Crystal & Symmetry & System & Method & Remark & Result \\
\hline
Si-Si bond cleavage in SiH(SiH$_{3}$)$_{2}$-SiH$_{3}$ (a cluster model of silicon) by F⁻ in aqueous solution & - & 6 extra explicit H2O, [etchant] = 1 M, direct route, no adduct & ωB97M-V/SMD//B3LYP-D4 & this method missed its lab check & electronic energy of the reactant complex relative to the separated reactants -34.0 kJ/mol; electronic energy of the intermediate relative to the separated reactants (with the bond broken and a new group on the center) 49.0 kJ/mol; electronic energy of the second transition state relative to the separated reactants (Si-O forms and 2 H transfers) 77.8 kJ/mol; electronic energy of the product complex relative to the separated reactants -63.4 kJ/mol \\
reaction Ru(tmm)(CO)3* → Ru(tmm)(CO)2* + CO* on Al-terminated RuAl(100) precovered with 3.1 CH3CH(CH2)CH3 per nm² & - & 1.61 nm² cell, tmm: trimethylenemethane & harmonic transition-state theory on rev-vdW-DF2 & this method missed its lab check on clean surfaces' barriers; may be too fast, as any rise to the separated fragments isn't counted & log10 of the forward rate constant in s⁻¹ (200 °C) 7.2; log10 of the forward rate constant in s⁻¹ (300 °C) 7.9; log10 of the forward rate constant in s⁻¹ (400 °C) 8.4 \\
the aqueous oxidation of the Ge-Si bond of GeH(OH)2-SiH3 (a cluster model of SiGe) by H2O2 & - & 3 further explicit waters, etchant at 1 mol/L, multistep oxidation & ωB97M-V/SMD//B3LYP-D4 & this method missed its lab check & Gibbs energy of the first intermediate relative to the separated reactants (with the bond whole, 25 °C) 74.7 kJ/mol \\
reaction Rh(EtCp)(chd)* → Rh(cyclo[CH2CHCHCHCHCH])(EtCp)* + H* on Rh(211) precovered with 1.1 (EtCp) per nm² & - & 1.78 nm² cell, chd: 1,3-cyclohexadiene & harmonic transition-state theory on RPBE//rev-vdW-DF2 & an adsorbate's ring lies on the surface, and has nearly left its metal; may be too fast, as any rise to the separated fragments isn't counted; the reactant is unbound in this method, so this means little & log10 of the forward rate constant in s⁻¹ (200 °C) 9.3; log10 of the forward rate constant in s⁻¹ (300 °C) 10.1; log10 of the forward rate constant in s⁻¹ (400 °C) 10.6 \\
interstitial H in amorphous Ga-Zn oxide (Ga:Zn = 5:1) & - & 174-atom sample no. 7 & r²SCAN + transition-state theory & a learned potential made the glass; not checked against measurements & ratio of the proton's diffusivity to the deuteron's (at 100 °C) 1.8; ratio of the proton's diffusivity to the deuteron's (at 200 °C) 1.6 \\
α-quartz SiO2 & P3221 & As on Si's site next to Zr on Si's site, net spin 1 μB at charge 0 and 0 μB at charge -1 & DD-r²SCAN & one charge is never the lowest (negative U); such barriers missed their lab check, and real ones can be far lower & classical capture barrier from the configuration-coordinate curves (electron capture at charge 0) 1.07 eV; Marcus capture barrier (electron capture at charge 0) 0.97 eV; Marcus capture barrier (hole capture at charge -1) 1.21 eV \\
amorphous La$_{2}$Si$_{2}$O$_{7}$ network & - & one Ar atom, guest in the most stable position of one cell, its centre 1.57 Å from the nearest atom of the empty glass, nearest guest–host pair Ar–O at 3.03 Å & r²SCAN on r²SCAN+rVV10 geometries & not checked against measurements; a learned potential made the glass; bonds of the glass change & solution energy (from the free gas, negative if bound) 0.83 eV \\
dititanium nitride & P4$_{2}$/mnm, no. 136 & Ar bound to the Ti vacancy & RPBE on rescaled r²SCAN geometries & not checked against measurements & log10 of the vacancies per host atom needed to trap half of the Ar (100 °C) -48.9; log10 of the vacancies per host atom needed to trap half of the Ar (400 °C) -27.2; log10 of the vacancies per host atom needed to trap half of the Ar (800 °C) -17.2 \\
clean MgO(100) surface & - & ordered monolayer of the sulfonic acid C8H18O3S (R-SO3H → RSO3* + H*, R = octyl, H* on a surface anion), packing density 3.79 molecules/nm², 1 per supercell & rev-vdW-DF2 & not checked against measurements & reaction energy per molecule (from the uncoated surface and the gas, negative if favourable) -2.29 eV; reaction energy per area (from the uncoated surface and the gas, negative if favourable) -8.7 eV/nm² \\
amorphous oxide of In and Zn in the atomic ratio 1:5 & - & O atom (bonded to 1 In and 3 Zn; 3.29 Å from the defect) at interstitial H (charge -1; as a hydroxyl; nearest metals Zn at 2.4 Å, Zn at 2.5 Å, Zn at 2.7 Å, Zn at 2.8 Å and Zn at 2.8 Å) & r2SCAN & not checked against measurements; a learned potential made the glass; it may ionize in a larger cell; metals trap two of the electrons, and in HSE06 such forms are almost never as stable as charge +1; without the cell's charged background, about 0.2 eV higher per unit of positive charge; with the core hole its sign may differ & initial-state O 1s binding-energy shift (relative to its element's mean in the defect-free film) -0.05 eV; initial-state O 1s binding-energy shift (relative to the same atom without the defect) -0.07 eV \\
Si dangling bond (backed by two O and one Si) with added NH2 near the interface of SiO2 on Si(001) (model 2) & - & depth in a-SiO$_{2}$ = 0.9 Å, relative to interface 1 & HISS & one site in one model; a nearby site is lower; a lower state of another sort isn't counted; the site was built around H, so may be tight; a lower structure may be missing; its depth differs with its charge; not checked against measurements & binding energy (positive if bound) relative to a free NH2 radical (charge 0 before and after) 4.42 eV \\
diffusion of the pair of substitutional C and a vacancy on Si sites along the coincidence interface of tetragonal WSi2(110) with Ti-terminated TiN(111) & - & coincidence-site match of 4:9 surface cells, θ = 0.2°, TiN strain 1.2%, 0.4% & RPBE & the same calculation in r2SCAN missed its lab check; an idealized interface & migration barrier (along [-111]) 1.96 eV; migration barrier (in the plane, perpendicular to [-111]) 1.96 eV; migration barrier in the easiest direction minus the bulk's 0.17 eV; migration barrier in the easiest direction minus the bulk's, plus the segregation energy -0.90 eV \\
a 3-atom Al cluster on monolayer 1T-HfS2 & - & lowest flat-lying form & r²SCAN+rVV10 & the flat form isn't level & shortest Al-Al distance within the cluster 2.68 Å; shortest distance to a surface S atom 2.40 Å; net Bader charge on the cluster 2.73 e; net Hirshfeld spin moment on the cluster 0.0 μB; adhesion energy against the free cluster frozen in this shape (positive if bound) 3.41 eV \\
Ta at the Σ13 (431)[$\bar{1}$11] STGB in fcc Cu & - & Cu substitutional site, 1.6 Å off the boundary plane, 1 solute/0.98 nm² & r2SCAN & this method missed its lab check & segregation energy from a substitutional site in bulk Cu (negative if bound) -0.59 eV \\
amorphous In-Ga-Zn oxide (In:Ga:Zn = 1:4:1) & - & O atom (neighbours Ga at 1.84 Å (which has 5 O), Ga at 2.09 Å (6 O), In at 2.20 Å (5 O), Ga at 2.25 Å (4 O); 2.43 Å from the defect) at an O vacancy (charge 0; the missing O was bonded to 3 Ga; nearest metals Ga at 1.5 Å, Ga at 1.7 Å, Ga at 2.3 Å, Ga at 3.1 Å and Zn at 3.1 Å) & r²SCAN with half a core hole & such values missed their lab check; a learned potential made the glass & shift of the onset of the O K-edge absorption (relative to the same atom without the defect) -0.21 eV; shift of the centroid of the O K-edge absorption (relative to the same atom without the defect) -0.26 eV \\
HfO$_{2}$ in the polar orthorhombic Pca2_1 structure with N substituted on 3.12% and F on 3.12% of the anion sites & - & unclamped Hf$_{32}$O$_{60}$N$_{2}$F$_{2}$ supercell, homogeneous polarization inversion that interconverts the polar and nonpolar layers & r²SCAN+rVV10 & - & mean travel of the anions relative to the cations 0.545 Å; effective charge of an anion over its travel -1.93 e \\
gaseous GaCl2(OiPr) & - & name: dichloro(isopropoxo)gallium & G0W0@ωB97X-D3(BJ)//ωB97X-D3(BJ) & - & binding energy of occupied level 1 (counted from the highest, with levels of like energy grouped) 10.8 eV \\
fluorinated m-HfO$_{2}$($\bar{1}$11) slab with F coverage of 18.3 nm⁻² & - & one impact of a neutral 75 eV Ar atom, 0° incidence, targeted 0.1 Å from the highest atom, which is F, passing 0.08 Å from F 1.8 Å over the top and 0.69 Å from Hf level with the top, 0 K slab & RPBE molecular dynamics & not checked against measurements; the slab relaxed to another structure in this functional; one trajectory, not a mean & greatest depth of the Ar (below the host's highest atom, negative above it) -1.20 Å; greatest recoil energy of any of the slab's atoms 44.91 eV \\
sinoite (disilicon dinitride oxide) & - & Al$_{\mathrm{Si}}$–P$_{\mathrm{Si}}$ center, charge +1, spin 1/2, about C1 symmetry, nucleus: N with 2 Si at 1.76 to 1.77 Å and 1 Al at 1.92 Å, with the most spin & r²SCAN on HSE06 geometries & - & quadrupole coupling eQVzz/h of ¹⁴N 3.53 MHz; net spin on the atom (in its Voronoi cell) 0.644 electrons \\
cleavage of the B–O bond in the borosilicate glass model cluster B(OH)$_{2}$–OSi(OH)$_{3}$ by aqueous H$_{3}$PO$_{4}$ in the presence of H$_{3}$O⁺ & - & 3 additional explicit water molecules, 1 M preassociated etchant, associative pathway & ωB97M-V/C-PCM//B3LYP-D4 & this method missed its lab check; the change with temperature is unreliable & log10 of the Eyring rate per bond in s⁻¹ (80 °C, 1 mol/L of preassociated etchant) 0.1; log10 of the Eyring rate per bond in s⁻¹ (160 °C, 1 mol/L of preassociated etchant) 0.3 \\
initially bare Mo(110), then modified (added N: 1.2 per nm²) & - & recoil ejection of Mo from the surface, kick along the outward normal to the Mo atom, which has 10 Mo-Mo and 1 Mo-N bonds to the surface and lies 1.10 Å below the highest atom, 0.84 nm² cell at 0 K, one trajectory after a recoil of 9.643 eV & r²SCAN molecular dynamics & - & rise of the Mo (at 13.41 fs) 0.58 Å; rise of the Mo (at 24.42 fs) 1.03 Å; rise of the Mo (at 38.48 fs) 1.56 Å; rise of the Mo (at 51.09 fs) 2.01 Å; rise of the Mo (at 67.62 fs) 2.54 Å; rise of the Mo (at 87.27 fs) 3.07 Å \\
t-HfO$_{2}$:Lu (P42/nmc) with 6.25% Lu on the cation sublattice and 1.56% charge-compensating V_O on the O sublattice & - & polar-phase (111) in-plane lattice, ε$_{∥}$ = 0%, this phase in its lowest-energy epitaxial orientation, single quasirandom Hf$_{30}$Lu$_{2}$O$_{63}$ supercell & r2SCAN & the same calculation in r2SCAN+rVV10 missed its lab check & energy relative to the polar Pca21 film 47.5 meV per formula unit \\
[Hf(C$_{3}$H$_{2}$O$_{4}$)$_{2}$(OH)$_{2}$]²⁻(aq) & - & octahedral, singlet, ligand bound by 4 carboxyl O; ligand, in any protonation state: malonate & ωB97M-V/SMD//B3LYP-D4 with no outer waters & - & HOMO energy -9.935 eV; LUMO energy (may be a diffuse state) 0.829 eV; continuum solvation energy -704.0 kJ/mol; dipole moment (about the center of mass) 2.72 D \\
chlorine-passivated Si(100)-2×1 surface with a single Cl on every dimer atom & - & C atom (in C4H11N; bonded to 3 H and C; one of 3 alike) of reacted tBuNH2 (bonded to the surface, from which Cl came loose), adsorbed at a surface density of 0.85 × 10¹⁴ per cm² & r²SCAN+rVV10 & other products may be lower & bond length C-H 1.09 Å; bond length C-C 1.52 Å; height above the adsorbate-free surface's top heavy atom 1.6 Å \\
polar Pca2₁ phase of Hf$_{0.75}$Zr$_{0.25}$O$_{2}$ with 6.25 cat.% Al and compensating vacancies on 1.56% of O sites & - & zero external stress, single Hf$_{23}$Zr$_{7}$Al$_{2}$O$_{63}$ SQS cell, lowest-lying free (unconstrained) switching path found, 32-f.u. cell & HSE06 on r²SCAN+rVV10 geometries & - & calculated band gap (at the transition state) 5.26 eV \\
substitutional Cl on the O site in amorphous Ga-Zn-O (Ga:Zn = 2:1) & - & O site originally coordinated by three Ga atoms at 1.84, 1.86 and 1.87 Å & r2SCAN & a learned potential made the glass; not checked against measurements; one site in one model & Fermi level, counted upwards from the conduction band minimum, at which the ion takes two electrons and parts into a neutral O vacancy and a distant ion (charge +1) -0.30 eV \\
single Ir adatom at an Sn-substituted B-type step of Ir(111), with every second edge atom replaced by Sn & - & - & transition-state theory on PBEsol with r²SCAN+rVV10's prefactor & the same calculation in r2SCAN+rVV10 missed its lab check on barriers; the adatom is metastable, as it's lower once it enters or rearranges the surface; the added element's arrangement is assumed & rate per path of hopping on the terrace (25 °C) 5.6e+06 s⁻¹; rate per path of hopping on the terrace (100 °C) 7.4e+07 s⁻¹; rate per path of hopping on the terrace (250 °C) 1.4e+09 s⁻¹; rate per path of hopping on the terrace (400 °C) 7.2e+09 s⁻¹ \\
wurtzite gallium nitride & P6$_{3}$mc, no. 186 & Ca$_{\mathrm{Ga}}$–Si$_{\mathrm{Ga}}$ center, charge 0, atom: Si with 4 N at 1.72 to 1.80 Å, part of the defect & PBEsol ΔSCF on r²SCAN geometries & such values missed their lab check; the frozen core may make Si's shifts 10 to 20% too large & core-level Si 2p binding-energy shift (relative to Si on Ga's site at charge +1) -0.56 eV \\
α-alumina & R$\bar{3}$c, no. 167 & B$_{\mathrm{i}}$ center & r²SCAN with HSE06 band edges & a lower state may be missing & relaxation energy (hole capture at charge +1) 1.98 eV; mean phonon energy (hole capture at charge +1) 99 meV; lower bound on the Huang Rhys factor (hole capture at charge +1) 19.9; classical barrier to nonradiative capture (hole capture at charge +1) 1.03 eV \\
3C-SiC(001)-2×1 with H on all other surface sites & - & reaction H(g) + CH3* → CH4(g) (abstraction by a radical) at a surface Si atom, co-adsorbed H on an adjacent Si, slab supercell with 1.52 nm² surface area per side & transition-state theory on RPBE//r²SCAN+rVV10 & r2SCAN+rVV10 missed its lab check on barriers; a higher saddle may lie on the way & log10 of the rate of crossing the barrier in s⁻¹ (from the gas at 1 Torr, per free site, 1100 °C) 2.7; log10 of the rate of crossing the barrier in s⁻¹ (from the gas at 1 Torr, per free site, 1350 °C) 3.1; log10 of the rate of crossing the barrier in s⁻¹ (from the gas at 1 Torr, per free site, 1600 °C) 3.4 \\
surface reaction PtF* + H* = Pt* + HF* on the (111) facet of Pt & - & - & harmonic transition-state theory on rev-vdW-DF2 & this method missed its lab check on barriers; the saddle is only one stage's, and another may be higher; DFT didn't follow the whole path & log10 of the forward rate constant in s⁻¹ (200 °C, per site at unit coverages) 6.8; log10 of the forward rate constant in s⁻¹ (300 °C, per site at unit coverages) 7.7; log10 of the forward rate constant in s⁻¹ (400 °C, per site at unit coverages) 8.4; log10 of the backward rate constant in s⁻¹ (300 °C, per site at unit coverages) 10.4 \\
amorphous Ga2O3 & - & Ga atom (bonded to 5 O; 2.71 Å from the defect) at interstitial H (charge -1; as H on metal; nearest metals Ga at 1.5 Å, Ga at 2.6 Å, Ga at 2.6 Å, Ga at 2.7 Å and Ga at 3.4 Å) & r2SCAN & such values missed their lab check; a learned potential made the glass; usually not the lowest form at this charge & quadrupole coupling C_Q of ⁷¹Ga 15.1 MHz; field-gradient asymmetry η 0.63 \\